DFT results

* Zn<sub>2</sub>SrO<sub>3</sub> [Cmc2<sub>1</sub>]: r2SCAN+rVV10 V/N 14.0 Å³ per atom
* CuAg<sub>2</sub>SbS<sub>4</sub> [I-42m], (211) surface: r2SCAN+rVV10 surface energy 0.51 J/m²